Calculated properties

Ge3SiO8 [C2/m] by PBE → static dielectric constant κ 14.6